Computed values

tetragonal Ba$_2$AlTaO$_6$ (space group P4/mmm) / PBEsol (remark: doubtful) / hole effective mass (harmonic mean over directions) 1.450 m_e
monoclinic W$_4$Se$_7$Te (space group Cm), +0.8% axial strain in the [010] direction / GFN1-xTB (tight binding) / hole effective mass (harmonic mean over directions) 0.961 m_e / strain energy per atom 0.658 meV/atom / σ$_{uniaxial}$ (tensile > 0) 1.391 GPa
orthorhombic ZrO$_2$ (space group Pca2$_1$), under uniaxial strain of +1.6% in the [001] direction, other dimensions fixed / r2SCAN+rVV10 / hole effective mass (harmonic mean over directions) 1.948 m_e / strain energy per atom 3.155 meV/atom / σ$_{uniaxial}$ (tensile > 0) 6.063 GPa
orthorhombic Ge$_2$N$_2$O (space group Cmc2$_1$), +1% equibiaxial strain in (001) / MS2 (remark: doubtful) / hole effective mass (harmonic mean over directions) 1.481 m_e
BaSnF6 (space group R-3) / PBE (remark: doubtful) / hole effective mass (harmonic mean over directions) 8.359 m_e
rhombohedral Mg$_2$PbZnTe$_4$ (space group R3m), lattice parameters set to Mg$_2$HgZnTe$_4$ values / LDA / hole effective mass (harmonic mean over directions) 0.742 m_e
monoclinic PtP$_2$SnSe$_6$ (space group C2), +0.5% axial strain in the [001] direction / rev-vdW-DF2 / hole effective mass (harmonic mean over directions) 2.058 m_e / strain energy per atom 0.032 meV/atom / σ$_{uniaxial}$ (tensile > 0) 0.124 GPa
rhombohedral In$_2$AlGaO$_6$ (space group R3) / PBEsol / hole effective mass (harmonic mean over directions) 1.649 m_e
trigonal Cd$_4$Zn$_2$S$_5$Te (space group P3m1) / r2SCAN+D3(BJ) / hole effective mass (harmonic mean over directions) 0.319 m_e / G$_{VRH}$ 19.56 GPa / polycrystalline Young's modulus (Hill) 53.14 GPa / c$_{11}$ 93.86 GPa / c$_{12}$ 47.72 GPa
rhombohedral MgZnSn$_2$O$_6$ (space group R3), +0.75% equibiaxial strain in (0001) / PBEsol / hole effective mass (harmonic mean over directions) 2.021 m_e / strain energy per atom 1.370 meV/atom / average in-plane stress (σ$_{xx}$ + σ$_{yy}$)/2 (tensile > 0) 2.590 GPa
GeSi3 (space group P3m1), +2.4% biaxial strain in the (0001) plane, other dimensions held / GLLB-SC / hole effective mass (harmonic mean over directions) 0.203 m_e
monoclinic Cd$_2$P$_2$O$_7$ (space group C2/m) / r2SCAN / hole effective mass (harmonic mean over directions) 1.470 m_e
rhombohedral Mg$_2$SiGeO$_6$ (space group R3) / RPBE (remark: doubtful) / hole effective mass (harmonic mean over directions) 2.765 m_e
monoclinic GeSi$_2$N$_4$ (space group Cc), -0.75% equibiaxial strain in (001) / mBJ (remark: doubtful) / hole effective mass (harmonic mean over directions) 1.481 m_e
RbAg3O2 (space group P-3m1) / revPBE / hole effective mass (harmonic mean over directions) 0.882 m_e
GeSnO4 (space group P21) / PBE (remark: doubtful) / hole effective mass (harmonic mean over directions) 5.084 m_e
MgSn3O4 (space group P4mm) / r2SCAN+rVV10 (remark: doubtful) / hole effective mass (harmonic mean over directions) 0.925 m_e
Ga5AlN6 (space group R3) / mBJ / hole effective mass (harmonic mean over directions) 0.619 m_e
monoclinic ScGaAl$_2$N$_4$ (space group Pm), +4.5% equibiaxial strain in (010) / revPBE (remark: doubtful) / hole effective mass (harmonic mean over directions) 1.290 m_e
tetragonal HfZrO$_4$ (space group I4$_1$/a), +3% equibiaxial strain in (001) / rVV10 (remark: doubtful) / hole effective mass (harmonic mean over directions) 1.384 m_e
ZnCdGaAl3O8 (space group R3m), +1.5% biaxial strain in the (0001) plane, other dimensions held / r2SCAN / hole effective mass (harmonic mean over directions) 1.662 m_e
orthorhombic HfTi$_3$O$_8$ (space group C222) / PBEsol (remark: doubtful) / hole effective mass (harmonic mean over directions) 2.441 m_e
Ba2TiSnO6 (space group P4/mmm), +1% biaxial strain in the (001) plane, other dimensions held / PBE (remark: doubtful) / hole effective mass (harmonic mean over directions) 1.169 m_e
orthorhombic NaO (space group Immm), -1.2% equibiaxial strain in (010) / PBEsol / hole effective mass (harmonic mean over directions) 2.774 m_e